According to BEEF-vdW on rev-vdW-DF2 geometries, an ordered monolayer of the alkyne C10H18 (R-C≡CH → RCC* + ½ H2, R = octyl) on bare (111)-oriented nickel surface (grafting density 3.85 molecules/nm², 1 per simulation cell) (remark: not checked against measurements; uncertain by about 0.2 μB) has a change in the ferromagnetic slab's spin magnetic moment on monolayer formation of -1.2 μB per molecule.